DFT results

## Li2ThPbSe4 (P2/m)
optB88-vdW results
average volume per atom: 25 A^3/atom